Calculations on interstitial C in zinc-blende GaP in F-43m (charge +1, 1 unpaired electron) with DFT (PBEsol) (remark: from a small supercell, whose images affect the defect strongly) yield a distance from C to P (the 2 nearest P) of 1.76 Å, a stretching force constant between C and P (the 2 nearest P) of 16.1 eV/Å², a distance from C to Ga (the nearest Ga) of 1.92 Å and a stretching force constant between C and Ga (the nearest Ga) of 14.6 eV/Å².